DFT-r2SCAN predicts that an In atom (bonded to 5 O; to 6 O without the defect; 3.12 Å from the defect) at two interstitial H from a split H2 (charge 0; as one H on metal and a hydroxyl; the metals nearest to either H are In at 1.7 Å, Ga at 2.5 Å, In at 2.7 Å, In at 2.8 Å and In at 3.0 Å) in a-InGaO (In:Ga = 2:1) (remark: such values missed their lab check, which had only other elements; a learned potential made the glass) has a ¹¹⁵In quadrupole coupling C_Q (eQV_zz/h) of 237 MHz and an asymmetry ηQ of the quadrupole coupling tensor of 0.56. DFT-r2SCAN predicts that an In atom (bonded to 5 O; 2.38 Å from the defect) at an O vacancy (charge +2; the missing O was bonded to 4 In; nearest metals In at 2.4 Å, In at 2.4 Å, In at 2.6 Å, In at 2.7 Å and In at 3.6 Å) in amorphous In-Zn oxide (In:Zn = 5:1) (remark: such values missed their lab check, which had only other elements; a learned potential made the glass; the sign means little, as η is near 1) has a ¹¹⁵In quadrupole coupling C_Q (eQV_zz/h) of 243 MHz and an asymmetry ηQ of the quadrupole coupling tensor of 0.98. HSE06 on r2SCAN geometries gives an In atom (with a share of the trapped electrons; neighbours O at 2.20, 2.26, 2.30 and 2.53 Å; nearest metal Zn at 2.80 Å; 2.45 Å from the defect) at interstitial H (charge -1; as a hydroxyl; nearest metals In at 2.4 Å, In at 2.7 Å, In at 2.7 Å, In at 2.8 Å and Zn at 2.8 Å) in amorphous In-Zn oxide (In:Zn = 2:1) (remark: such values missed their lab check, which had only other elements; a learned potential made the glass; the structure isn't a minimum in HSE06; it may ionize in a larger cell; metals trap two of the electrons, and in HSE06 such forms are almost never as stable as charge +1) a ¹¹⁵In quadrupole coupling C_Q (eQV_zz/h) of -344 MHz and an asymmetry ηQ of the quadrupole coupling tensor of 0.57. DFT-r2SCAN gives an In atom (neighbours O at 2.05, 2.09, 2.11, 2.16 and 2.24 Å; nearest metal In at 3.13 Å; 3.68 Å from the defect) at an O vacancy (charge +2; the missing O was bonded to 3 In and 1 Ga; nearest metals Ga at 2.0 Å, In at 2.3 Å, In at 2.4 Å, In at 2.9 Å and In at 3.5 Å) in amorphous multicomponent oxide with In, Ga and Zn cations in a mole ratio of 10:1:1 (remark: such values missed their lab check, which had only other elements; a learned potential made the glass; includes a lasting rearrangement of the glass) a ¹¹⁵In quadrupole coupling C_Q (eQV_zz/h) of 272 MHz and an asymmetry ηQ of the quadrupole coupling tensor of 0.64.